Formula; Space group; System; Theory; Remark; Result
La5Pt5Au2; C2/m; -; r2SCAN meta-GGA; -; "zz component of the Au electric-field-gradient tensor in its principal axis system 34.5 ×10²¹ V/m²; EFG asymmetry (Au) 0.49; size of the Au NMR quadrupolar coupling CQ 456 MHz; highest ν_NQR(Au) 237 MHz"
Ga7BN8; Cm; N_i, defect formation energy minimized over growth conditions; r2SCAN with HSE06 band edges; further charges may be stable; formation energy in the +3 charge state with the Fermi level at the valence band maximum 1.40 eV
ordered Hf0.25Ti0.75O2; P-1; Ti_i, defect formation energy minimized over growth conditions; r2SCAN with HSE06 band edges; further charges may be stable; midgap formation energy -2.25 eV
GdClF2; Cmcm; -; r2SCAN + SOC; -; "magnetocrystalline anisotropy energy per unit volume 0.098 MJ/m³; magnetocrystalline anisotropy (MCA) 0.040 meV per magnetic atom"
YCo4Si; P-6m2; -; r2SCAN + SOC; -; "μ_orb of Y (spins ∥ c) -0.021 μB; mL(Y) with spins along the a direction -0.017 μB"
GaCrCl2F; P4/mmm; -; r2SCAN + SOC; -; μ_orb of Cr (spins ∥ c) 0.001 μB
Sr2AgRuO6; R3; -; r2SCAN meta-GGA; -; "rms vibrational amplitude of silver along a single axis at T = 0 K 0.038 Å; rms vibrational amplitude of strontium along a single axis at T = 0 K 0.046 Å; rms vibrational amplitude of ruthenium along a single axis at T = 0 K 0.034 Å; rms vibrational amplitude of oxygen along a single axis at T = 0 K 0.066 Å"
ordered BaIn0.8Ga0.2; P4/mmm; -; r2SCAN meta-GGA; -; zz component of the Ga electric-field-gradient tensor in its principal axis system 0.02 ×10²¹ V/m²
Sr4PtAu; P4/mmm; 197Au Mössbauer spectrum; r2SCAN meta-GGA; -; "Au quadrupole splitting -0.23 mm/s; zz component of the Au electric-field-gradient tensor in its principal axis system -2.14 ×10²¹ V/m²; EFG asymmetry (Au) 0.00"
T-YTaO4; I41/a; W on Ta's site, in the growth that favours it most; r2SCAN with HSE06 band edges; -; "formation energy in the +1 charge state with the Fermi level at the valence band maximum -3.68 eV; formation energy in the 0 charge state with the Fermi level at the valence band maximum 0.56 eV; formation energy in the -1 charge state with the Fermi level at the valence band maximum 5.46 eV"
chalcopyrite CuInSe2; -; Se_In; HSE06 hybrid DFT; -; "(+/0) level relative to the valence band maximum 0.25 eV; (+/0) level's depth below the conduction band minimum 0.60 eV; (0/−) level relative to the valence band maximum 0.49 eV; (0/−) level's depth below the conduction band minimum 0.37 eV"
m-HfO2; -; (Nb_Hf–O_i) defect complex; HSE06 hybrid DFT; the host may rearrange around Nb_Hf–O_i(-3); "(2−/3−) level relative to the valence band maximum 4.79 eV; (2−/3−) level's depth below the conduction band minimum 0.93 eV"
La5SnGe2; I4/mcm; 119Sn Mössbauer spectrum; r2SCAN meta-GGA; -; "isomer shift at Sn nuclei (CaSnO3 or SnO2 standard) 1.81 mm/s; Sn quadrupole splitting 0.10 mm/s; zz component of the Sn electric-field-gradient tensor in its principal axis system -1.16 ×10²¹ V/m²; EFG asymmetry (Sn) 0.00"
ZnInMoF6; P312; -; r2SCAN + SOC; -; "magnetocrystalline anisotropy energy per unit volume 0.78 MJ/m³; magnetocrystalline anisotropy (MCA) 0.75 meV per magnetic atom; anisotropy field Ba 8.7 T; magnetic hardness parameter √(K/(μ₀M_s²)) 4.37; theoretical limit of the magnetic energy product (BH)_max 10 kJ/m³"
Fd-3m Si(100) on P43212 SiO2(101); -; -; r2SCAN+rVV10; -; "work of interfacial separation 1.71 J/m²; potential step due to the interface dipole 0.20 eV"
Ti2IrB2; P4/mbm; 193Ir Mössbauer spectrum; r2SCAN meta-GGA; -; "Ir quadrupole splitting 3.30 mm/s; zz component of the Ir electric-field-gradient tensor in its principal axis system 21.4 ×10²¹ V/m²; EFG asymmetry (Ir) 0.00"
KAuCl4; P2_1/c; conduction-band electrons; r2SCAN + SOC; -; thermoelectric power (TEP) at 600 K with doping of 1e+21 per cubic centimetre -95 μV K⁻¹
AgAl3As2Se2; P-4m2; neutral V_Al, 2f position, fractional coordinates 0.5, 0.5, 0.26, Al-rich chemical potential; r2SCAN meta-GGA; ends as Ag on Al's site, 4.2 Å from a vacancy of Ag; energy of formation 3.61 eV
Ce2VCdAs2O2; P-4m2; -; r2SCAN meta-GGA; -; "E above hull 65 meV atom⁻¹; total DOS at the Fermi energy 0.47 per eV per atom; Sommerfeld constant without mass enhancement 8.88 mJ/(mol K²)"
Ca2PdAu; P4/mmm; -; r2SCAN meta-GGA; -; "zz component of the Au electric-field-gradient tensor in its principal axis system 1.28 ×10²¹ V/m²; EFG asymmetry (Au) 0.00; size of the Au NMR quadrupolar coupling CQ 16.9 MHz; highest ν_NQR(Au) 8.44 MHz"
VCoRhCu; F-43m; -; r2SCAN + SOC; -; "orbital moment μL of Rh for b-axis magnetisation 0.016 μB; mL(Rh) with spins along the a direction 0.015 μB"
Mn2SiB2; Cmmm; -; r2SCAN meta-GGA; -; "unscreened plasma energy (minimum over polarisation directions) 2.60 eV; lowest bulk plasmon energy 23.68 eV; width of the hyperbolic region 0.00 eV"
K2NiF4-type Ba2ZrO4; -; Zr_i, defect formation energy minimized over growth conditions; r2SCAN with HSE06 band edges; further charges may be stable; formation energy in the +2 charge state with the Fermi level at the valence band maximum -1.66 eV
rhombohedral Ba3P2O8(0001)/trigonal GeO2(10-10); -; -; r2SCAN+rVV10; -; "work of interfacial separation 0.57 J/m²; shortest nearest-neighbour distance across the interface 1.83 Å; potential step due to the interface dipole -2.71 eV"